{"formula": "(101) surface of low cristobalite (SiO2) carrying 2.4 Me3SiO and 2.4 OH groups per nm²", "case": "band of the symmetric C-H stretch of CH3 bonded to Si (2 modes per cell) at the reacting site before the step O-H* + SiMe3(NMe2) → O-SiMe3* + HNMe2, 1.6 nm² cell", "xc": "r²SCAN+rVV10", "remark": "one of several forms of this termination", "average bond length for the stretching mode [Å]": 1.095, "Cartesian harmonic force constant k coupling the two atoms along their bond [eV/Å²]": 30.0}
{"formula": "amorphous HfO2 with 6.7 OH/nm²", "case": "band of the O-H stretch of OH bonded to two Hf (the lower in wavenumber of 2 such; one mode per cell) at the reacting site before the step O-H* + O-HfCl3* → (O)2HfCl2* + HCl (earlier: HfCl4 binds at O-H and loses Cl as HCl), 1.2 nm² cell", "xc": "DFT-PBEsol", "remark": "one small patch, and a learned potential made the glass", "average bond length for the stretching mode [Å]": 0.977}
{"formula": "β-Si3N4(0001) functionalized with NH2 at 6.0/nm² and NH at 6.0/nm²", "case": "band of the antisymmetric N-H stretch of weakly hydrogen-bonded NH2 bonded to Hf and Si (one mode per cell) at the reacting site after the step N-H* + HfBr4 → N-HfBr3* + HBr, 1.5 nm² cell", "xc": "r²SCAN+rVV10", "remark": "the product may have lower forms", "average bond length for the stretching mode [Å]": 1.015, "Cartesian harmonic force constant k coupling the two atoms along their bond [eV/Å²]": 40.3, "length of the H···Br or H···N hydrogen bond [Å]": 2.49}